Simulation summary

According to r2SCAN+SOC, holes in Hg<sub>5</sub>Se<sub>4</sub>S (space group R3m, No. 160) (remark: The undoped crystal's own electrons and holes change the coefficient by 10 μV/K or more up to 10¹⁹ per cm³ at 300 K, up to 10²⁰ at 600 K and up to 10²⁰ at 900 K, and the second set's often at heavier doping and lower temperature too. Those values, of which some even have their sign reversed, hang on the overlap, and on giving electrons and holes the same relaxation time. r2SCAN can close a real gap. HSE06 gives these bands no gap) has a S (900 K, doping 1e+18 cm⁻³) of -58 uV/K, a S (900 K, doping 1e+19 cm⁻³) of -42 uV/K, a S (900 K, doping 1e+20 cm⁻³) of 119 uV/K and a S (900 K, doping 1e+21 cm⁻³) of 121 uV/K.
According to HSE06+SOC, holes in Cu<sub>2</sub>Ga<sub>2</sub>Te<sub>3</sub>Se (space group C2, No. 5) has a S (900 K, doping 1e+18 cm⁻³) of 612 uV/K, a S (900 K, doping 1e+19 cm⁻³) of 416 uV/K, a S (900 K, doping 1e+20 cm⁻³) of 230 uV/K and a S (900 K, doping 1e+21 cm⁻³) of 97 uV/K.
At the r2SCAN+SOC level, electrons in HgGeSe (space group Pmn21) (remark: The undoped crystal's own electrons and holes change the coefficient by 10 μV/K or more up to 10¹⁹ per cm³ at 600 K and up to 10¹⁹ at 900 K, and the second set's often at heavier doping and lower temperature too. Those values hang on the gap, and on giving electrons and holes the same relaxation time. r2SCAN usually makes a gap too narrow. HSE06 gives these bands a gap of 0.45 eV) shows a S (900 K, doping 1e+18 cm⁻³) of -119 uV/K, a S (900 K, doping 1e+19 cm⁻³) of -206 uV/K, a S (900 K, doping 1e+20 cm⁻³) of -189 uV/K and a S (900 K, doping 1e+21 cm⁻³) of -85 uV/K.
At the r2SCAN+SOC level, holes in GeSi2As3 (space group C2/m) (remark: The undoped crystal's own electrons and holes change the coefficient by 10 μV/K or more up to 10¹⁸ per cm³ at 900 K, and the second set's often at heavier doping and lower temperature too. Those values hang on the gap, and on giving electrons and holes the same relaxation time. r2SCAN usually makes a gap too narrow. HSE06 gives these bands a gap of 1.24 eV) shows a S (900 K, doping 1e+18 cm⁻³) of 394 uV/K, a S (900 K, doping 1e+19 cm⁻³) of 422 uV/K, a S (900 K, doping 1e+20 cm⁻³) of 228 uV/K and a S (900 K, doping 1e+21 cm⁻³) of 58 uV/K.
According to r2SCAN+SOC, electrons in HgC12N6H8Br2 (space group P-1) (remark: The undoped crystal's own electrons and holes change the coefficient by 10 μV/K or more up to 10¹⁸ per cm³ at 900 K, and the second set's often at heavier doping and lower temperature too. Those values hang on the gap, and on giving electrons and holes the same relaxation time. r2SCAN usually makes a gap too narrow. HSE06 gives these bands a gap of 2.51 eV) has a S (900 K, doping 1e+18 cm⁻³) of -612 uV/K, a S (900 K, doping 1e+19 cm⁻³) of -524 uV/K, a S (900 K, doping 1e+20 cm⁻³) of -326 uV/K and a S (900 K, doping 1e+21 cm⁻³) of -119 uV/K.
At the HSE06+SOC level, holes in CuIrSiS<sub>4</sub> (space group Imma, No. 74) shows a S (900 K, doping 1e+18 cm⁻³) of 807 uV/K, a S (900 K, doping 1e+19 cm⁻³) of 609 uV/K, a S (900 K, doping 1e+20 cm⁻³) of 411 uV/K and a S (900 K, doping 1e+21 cm⁻³) of 215 uV/K.
According to HSE06+SOC, holes in CsRb2PdF5 (space group P4/mbm) (remark: The holes are so heavy that they may hop rather than move in bands, which the calculation assumes) has a S (900 K, doping 1e+18 cm⁻³) of 858 uV/K, a S (900 K, doping 1e+19 cm⁻³) of 661 uV/K, a S (900 K, doping 1e+20 cm⁻³) of 462 uV/K and a S (900 K, doping 1e+21 cm⁻³) of 262 uV/K.
According to HSE06+SOC, electrons in RuP<sub>3</sub> (space group P-1, No. 2) has a S (900 K, doping 1e+18 cm⁻³) of -699 uV/K, a S (900 K, doping 1e+19 cm⁻³) of -501 uV/K, a S (900 K, doping 1e+20 cm⁻³) of -306 uV/K and a S (900 K, doping 1e+21 cm⁻³) of -126 uV/K.
At the HSE06+SOC level, electrons in Sr(ClO<sub>3</sub>)<sub>2</sub> (space group Fdd2, No. 43) shows a S (900 K, doping 1e+18 cm⁻³) of -780 uV/K, a S (900 K, doping 1e+19 cm⁻³) of -582 uV/K, a S (900 K, doping 1e+20 cm⁻³) of -384 uV/K and a S (900 K, doping 1e+21 cm⁻³) of -189 uV/K.
At the HSE06+SOC level, electrons in BaSrCaSeO<sub>6</sub> (space group F-43m, No. 216) shows a S (900 K, doping 1e+18 cm⁻³) of -563 uV/K, a S (900 K, doping 1e+19 cm⁻³) of -367 uV/K, a S (900 K, doping 1e+20 cm⁻³) of -188 uV/K and a S (900 K, doping 1e+21 cm⁻³) of -102 uV/K.
At the HSE06+SOC level, holes in beta-HfNBr shows a S (900 K, doping 1e+18 cm⁻³) of 650 uV/K, a S (900 K, doping 1e+19 cm⁻³) of 452 uV/K, a S (900 K, doping 1e+20 cm⁻³) of 258 uV/K and a S (900 K, doping 1e+21 cm⁻³) of 93 uV/K.
According to HSE06+SOC, electrons in CaB<sub>2</sub>O<sub>4</sub>-I has a S (900 K, doping 1e+18 cm⁻³) of -557 uV/K, a S (900 K, doping 1e+19 cm⁻³) of -360 uV/K and a S (900 K, doping 1e+20 cm⁻³) of -175 uV/K.